DFT (PBEsol) gives BaCaMg$_{4}$As$_{4}$ [P2/m] (biaxially strained by -2.4% in the (001) plane) (remark: doubtful) an ε(0) of 15.9.

WC predicts that Ga3Al5N8 [P3m1] (P3m1 order with 38% unlike pairs) (remark: doubtful: it includes the strain energy of another functional's geometry) has an E$_{form}$ of -1.10 eV atom⁻¹.

PW91 gives Ag3Pt [Pm-3m] (+0.75% biaxial strain in the (001) plane) a calculated energy gap of 0.00 eV.

DFT (PBE) gives Cs$_{2}$HfCl$_{6}$ [Fm$\bar{3}$m] an atomic volume of 34.4 Å³/atom.

r2SCAN meta-GGA predicts that Mg6SeSTe4 [C222] has an E$_{form}$ of -1.20 eV atom⁻¹.

GW (G₀W₀@PBE) predicts that InAlP$_{2}$ [P3m1] has a calculated smallest direct gap of 2.356 eV. In the lab, Al0.5In0.5P (alloy, F-43m) shows a smallest direct gap of 2.61 eV (film, 6e+17 carriers per cm³, p-type cladding layer in laser structure, photoreflectance).

DFT-LDA predicts that Fe$_{2}$Co$_{4}$InSi [R$\bar{3}$m] (remark: doubtful: it includes the strain energy of another functional's geometry) has an E$_{form}$ of -0.11 eV atom⁻¹.

DFT (PBEsol) gives NbWMo [P3m1] a mean magnitude of the group velocity on the Fermi surface of 7.717 10⁵ m/s.

DFT (PBEsol) predicts that an ultrathin sheet of SnSSe (in-plane strain: +2%, biaxial) has an elastic strain energy of 8.005 meV atom⁻¹ and an avg. in-plane σ$_{2D}$ (tension > 0) of 1.564 N/m.

MACE-MPA-0 (machine-learned potential) gives CsCdI2Br [C2] an E$_{form}$ of -1.16 eV atom⁻¹.

r2SCAN meta-GGA predicts that PtPdGeSi [Pmc2$_{1}$] has a density of electronic states g(E) within roughly 0.2 eV on either side of the Fermi level of 0.235 states/eV per atom.

DFT (PBEsol) predicts that HfSiCSn [P3m1] has an E$_{form}$ of 0.49 eV atom⁻¹.

DFT (PBEsol) gives Nb2MoVO8 [Pm] (-1% uniaxial strain along [100]) an atomic volume of 11.0 Å³/atom.

GW (G₀W₀@LDA) predicts that 1T-SnS$_{2}$ has a calculated energy gap of 2.04 eV. When it is measured, the band gap is 2.22 eV (hexagonal, 300 K).

DFT (PBE) predicts that GaAl$_{2}$AsSb$_{2}$ [P3m1] ((0001)-plane biaxial strain: -2.25%, cell clamped out of plane) (remark: without LO-TO splitting) has a highest Γ-point phonon frequency of 357 cm^-1.

rigid-ion Morse (force field) predicts that Ca$_{3}$Fe$_{2}$O$_{6}$ [I4/mmm] has a bulk modulus B of 131 GPa.

SevenNet-l3i5 (machine-learned potential) predicts that Ge₃SSeTe [P3m1] (remark: doubtful: it relaxed to a cell whose proportions differ from the given one's by over 8%) has a polycrystalline shear modulus in the Voigt-Reuss-Hill approximation of 6.22 GPa, an E$_{VRH}$ of 17.12 GPa, a C11 of 70.85 GPa, a C12 of 29.72 GPa, a C13 of 15.68 GPa and a C33 of 15.06 GPa.

DFT (PBE) predicts that an ultrathin sheet of WPI (keeping the WPBr lattice) (remark: without LO-TO splitting) has a highest Γ-point phonon frequency of 286 cm^-1.

DFT (PBE) gives HfCrNO [R3m] (on the lattice of HfTiNO) a density of electronic states g(E) within roughly 0.2 eV on either side of the Fermi level of 0.535 states/eV per atom, a mean magnitude of the group velocity on the Fermi surface of 2.778 10⁵ m/s, a spin polarization ratio near the Fermi energy of 5.36 % and a highest spin magnetic moment among all atomic sites of 2.131 μB.

r2SCAN meta-GGA gives B2 NiGa [Pm$\bar{3}$m] (remark: without LO-TO splitting) a highest Γ-point phonon frequency of 214 cm^-1.

MACE-MPA-0 (machine-learned potential) predicts that Ru$_{4}$SnSi$_{3}$ [R3] has a bulk modulus B of 163 GPa.

r2SCAN0 predicts that AlBNAs [P$\bar{6}$m2] (keeping the AlBNP lattice) (remark: doubtful: the k-mesh, or the interpolation on it, may be too coarse) has a calculated smallest direct gap of 1.706 eV.

DFT (PBEsol) gives L12 Pt$_{3}$Zn (+2% [001] uniaxial strain) (remark: doubtful) a mean magnitude of the group velocity on the Fermi surface of 4.064 10⁵ m/s.

HSE06 hybrid DFT gives SnSi$_{2}$ [I$\bar{4}$m2] (biaxially strained by +0.8% in the (110) plane) a calculated smallest direct gap of 0.913 eV.